Simulation summary

At the DFT (r2SCAN) level, Sc2Sb (I4/mmm) shows a 3d orbital population per Sc atom (occupied states) of 1.9, a normalized first moment of the occupied Sc 3d projected density of states about EF of -1.57 eV, a 5s orbital population per Sb atom (occupied states) of 1.5, a normalized first moment of the occupied Sb 5s projected density of states about EF of -10.15 eV, a 5p orbital population per Sb atom (occupied states) of 4.0 and a normalized first moment of the occupied Sb 5p projected density of states about EF of -3.40 eV.
According to DFT (r2SCAN), Rb2NpIr3O12 (R-3m) has a 4p orbital population per Rb atom (occupied states) of 6.0, a normalized first moment of the occupied Rb 4p projected density of states about EF of -10.11 eV, a 6d orbital population per Np atom (occupied states) of 1.6, a normalized first moment of the occupied Np 6d projected density of states about EF of -4.38 eV, a 5f orbital population per Np atom (occupied states) of 3.6 and a normalized first moment of the occupied Np 5f projected density of states about EF of -1.98 eV.
At the DFT (r2SCAN) level, CdIn5Ga4 (P4/mmm) shows a 4d orbital population per Cd atom (occupied states) of 10, a normalized first moment of the occupied Cd 4d projected density of states about EF of -9.28 eV, a 5s orbital population per In atom (occupied states) of 1.2, a normalized first moment of the occupied In 5s projected density of states about EF of -4.69 eV, a 5p orbital population per In atom (occupied states) of 1.8 and a normalized first moment of the occupied In 5p projected density of states about EF of -3.94 eV.
According to r²SCAN+rVV10, La6P2Te3S (C2/m) has a 5d orbital population per La atom (occupied states) of 2.1, a 4f orbital population per La atom (occupied states) of 0.2, a normalized first moment of the occupied La 4f projected density of states about EF of -2.30 eV, a 3p orbital population per P atom (occupied states) of 3.7, a normalized first moment of the occupied P 3p projected density of states about EF of -2.69 eV and a 5s orbital population per Te atom (occupied states) of 1.6.
At the DFT (r2SCAN) level, Y3Pd8In (R3m) shows a 5p orbital population per In atom (occupied states) of 2.0 and a normalized first moment of the occupied In 5p projected density of states about EF of -3.26 eV.
At the r²SCAN+rVV10 level, SnP2O3Cl8 (P-1) shows a 2p orbital population per O atom (occupied states) of 5.0, an oxygen 2p band centre (filled states only, valence band top at zero) of -3.49 eV, a 3p orbital population per Cl atom (occupied states) of 5.3 and a chlorine 3p band centre (filled states only, valence band top at zero) of -1.99 eV.
At the DFT (r2SCAN) level, Ni9CuSb2 (P4/mmm) shows a 5p orbital population per Sb atom (occupied states) of 3.5 and a normalized first moment of the occupied Sb 5p projected density of states about EF of -5.37 eV.
At the DFT (r2SCAN) level, NiTa8C4S8 (R-3m) shows a 3d orbital population per Ni atom (occupied states) of 8.6, a normalized first moment of the occupied Ni 3d projected density of states about EF of -2.98 eV, a 5d orbital population per Ta atom (occupied states) of 3.8, a 2p orbital population per C atom (occupied states) of 3.4, a normalized first moment of the occupied C 2p projected density of states about EF of -5.14 eV and a 3p orbital population per S atom (occupied states) of 4.5.
According to DFT (r2SCAN), KGaP2O7 (P2_1/c) has a 3p orbital population per K atom (occupied states) of 6.0, a potassium 3p band centre (filled states only, valence band top at zero) of -10.98 eV, a 4s orbital population per Ga atom (occupied states) of 0.5, a gallium 4s band centre (filled states only, valence band top at zero) of -7.62 eV, a 4p orbital population per Ga atom (occupied states) of 0.8 and a gallium 4p band centre (filled states only, valence band top at zero) of -5.40 eV.
At the DFT (r2SCAN) level, Ti5B2Sb (I4/mcm) shows a 3d orbital population per Ti atom (occupied states) of 2.9, a normalized first moment of the occupied Ti 3d projected density of states about EF of -1.56 eV, a 2p orbital population per B atom (occupied states) of 2.7, a normalized first moment of the occupied B 2p projected density of states about EF of -2.82 eV, a 5s orbital population per Sb atom (occupied states) of 1.5 and a normalized first moment of the occupied Sb 5s projected density of states about EF of -10.57 eV.
According to DFT (r2SCAN), CaLa5In3 (P-62m) has a 5p orbital population per In atom (occupied states) of 2.4 and a normalized first moment of the occupied In 5p projected density of states about EF of -1.14 eV.
At the r²SCAN+rVV10 level, C8H23AgN2O5 (P-1) shows a 2p orbital population per N atom (occupied states) of 4.1, a nitrogen 2p band centre (filled states only, valence band top at zero) of -5.54 eV, a 1s orbital population per H atom (occupied states) of 0.6 and a hydrogen 1s band centre (filled states only, valence band top at zero) of -6.06 eV.
According to r²SCAN+rVV10, CaAl2Te4 (P4/nbm) has a 3p orbital population per Al atom (occupied states) of 1.8, a 5s orbital population per Te atom (occupied states) of 1.7, a tellurium 5s band centre (filled states only, valence band top at zero) of -10.54 eV, a 5p orbital population per Te atom (occupied states) of 4.6 and a tellurium 5p band centre (filled states only, valence band top at zero) of -2.05 eV.
At the r²SCAN+U level, GaCrNbO6 (P4_2nm) shows a 4d orbital population per Nb atom (occupied states) of 2.4, a niobium 4d band centre (filled states only, valence band top at zero) of -4.35 eV, a 2p orbital population per O atom (occupied states) of 4.9 and an oxygen 2p band centre (filled states only, valence band top at zero) of -3.07 eV.
According to DFT (r2SCAN), KNa2AgO2 (Pnnm) has a 3p orbital population per K atom (occupied states) of 6.0, a potassium 3p band centre (filled states only, valence band top at zero) of -12.97 eV, a 4d orbital population per Ag atom (occupied states) of 9.6, a silver 4d band centre (filled states only, valence band top at zero) of -3.39 eV, a 2p orbital population per O atom (occupied states) of 5.3 and an oxygen 2p band centre (filled states only, valence band top at zero) of -1.20 eV.
According to DFT (r2SCAN), dimanganese phosphide (P4/nmm) has a 3d orbital population per Mn atom (occupied states) of 5.8, a normalized first moment of the occupied Mn 3d projected density of states about EF of -2.80 eV, a 3p orbital population per P atom (occupied states) of 4.0 and a normalized first moment of the occupied P 3p projected density of states about EF of -5.04 eV.